DFT results

[one-shot HSE06 on r2SCAN+rVV10 orbitals and geometries] slab model of the monoclinic Hf0.5Zr0.5O2 (111) surface (P21/c, free-standing, 5 cation layers), clean slab, biaxial strain ε = +3%, Hf planes alternating with Zr planes (remark: not checked against measurements): E_surf (mean of both faces, relative to the equally strained crystal) = 1.39 J/m2, energy relative to the unstrained bulk monoclinic (P21/c) phase = 505.7 meV per cation, bulk energy change from the unstrained monoclinic (P21/c) phase to the parent crystal at the slab's strain = 53.6 meV per cation
[HSE06 on r2SCAN+rVV10 geometries] antipolar Pbca ZrO2 (100) slab in vacuum (8 cation layers), indices based on a 10.1 × 5.3 × 5.1 Å unit cell, bare surfaces (remark: not checked against measurements): E_surf (mean of both faces) = 1.75 J/m2, total energy relative to the bulk m-phase (P21/c) = 420.7 meV per cation, parent-crystal ΔE vs. bulk monoclinic (P21/c) = 55.1 meV per cation, absolute value of the vacuum-level discontinuity across the film = 0.00 eV
[HSE06 on r2SCAN+rVV10 geometries] free-standing (100) slab of tetragonal (P42/nmc) HfO2 with 8 cation layers, indices referred to a 3.6 × 3.6 × 5.2 Å cell, 1 O adsorbed as peroxide per 37 Å² surface cell on each side (remark: not checked against measurements; it may have no barrier to the lower form; only metastable): E_surf (mean of both faces, relative to the crystal and free O2 at 0 K) = 1.68 J/m2, relative energy (references: bulk monoclinic P21/c and free O2, 0 K) = 636.5 meV per cation, absolute value of the vacuum-level discontinuity across the film = 0.00 eV